1. Ni [Fm-3m]: r2SCAN magnetic moment 0.73 μB/atom [measured: saturation moment per atom 0.604 μB (fcc, 0 K)]
2. Fe2Ge, slab cut parallel to the (110) plane, about 11 Å thick: BEEF-vdW magnetic moment 1.53 μB/atom
3. Fe2NiGa(1 0 0) [I4/mmm], 5.2 Å film: PBEsol magnetic moment 1.33 μB/atom
4. TiMn2Ga3 [Cmmm]: PBEsol magnetic moment 0.83 μB/atom
5. FeCo3Ga2 [P4/mmm], (110) surface, 4.0 Å film: PBEsol+SOC magnetic moment 1.03 μB/atom
6. Pu2Rh2In [P4/mbm], (100) surface, 7.4 Å film: PBEsol magnetic moment 2.04 μB/atom
7. Pd2Ni(0 0 1) [Immm], 12.2 Å film: HISS (remark: doubtful: the cells may be in different spin or electronic states, so their differences needn't come from the stated change) magnetic moment 0.63 μB/atom
8. Mn2Pt5Zn, (100) film, about 8 Å thick ({110} on the underlying cubic axes), with Fe for the outermost Mn: BEEF-vdW magnetic moment 1.08 μB/atom
9. NpAsTe [P4/nmm]: HSE06 magnetic moment 1.15 μB/atom
10. NdIrSi3(1 0 0) [I4mm], 4.2 Å film: PBEsol+SOC magnetic moment 0.69 μB/atom
11. Fe6ZrGe4(0001) [R-3m], 19.7 Å film: optB86b-vdW (remark: not the ground state) magnetic moment 1.20 μB/atom
12. CoPt4, (10-11) film, about 7 Å thick ({733} on the underlying cubic axes), with Ni for the outermost Pt: PBEsol magnetic moment 0.62 μB/atom
13. Mn2Bi3(0001) [R-3c], 8.7 Å film: HSE06 magnetic moment 1.61 μB/atom
14. TaCo2Ni [I-4m2]: PBEsol magnetic moment 0.39 μB/atom
15. CoAg2Al2 [R3m], (11-20) surface, 7.0 Å film: PBEsol magnetic moment 0.28 μB/atom
16. K2NaCrF6 [Fm-3m], (110) surface, 8.8 Å film: PBEsol magnetic moment 0.30 μB/atom
17. Fe8Pt [I4/mmm]: r2SCAN magnetic moment 2.48 μB/atom
18. MnFe6Ga [P-6m2]: HSE06 magnetic moment 2.73 μB/atom
19. FeRhPdZn [F-43m]: r2SCAN magnetic moment 1.04 μB/atom
20. Ti3Co5Al2(1 0 1) [P4/mmm], 11.4 Å film: PBEsol magnetic moment 0.18 μB/atom
21. MnS2 [P-3m1], two-dimensional crystal, 2 layers: rVV10 magnetic moment 0.98 μB/atom
22. Cs2RuCl6 [Fm-3m], (110) surface, 10.7 Å film: r2SCAN magnetic moment 0.22 μB/atom
23. SrCoZnP(1 0 1) [P4/nmm], 10.6 Å film: PBEsol magnetic moment 0.00 μB/atom
24. Rb2NaMnO4(0 1 0) [P2_1/m], 14.9 Å film: HSEsol magnetic moment 0.25 μB/atom